Simulation summary

* Ti₃In₂ (space group R3̄m), (0001) surface, 4.9 Å slab: DFT-HSE06 average DOS within approximately ±0.2 eV of the Fermi level 0.553 states/eV per atom, near-E_F spin polarization 58.39 %, maximum local spin moment 1.381 μ_B
* NiAu₄Cu₅ (space group P4/mmm): r2SCAN+rVV10 average DOS within approximately ±0.2 eV of the Fermi level 0.343 states/eV per atom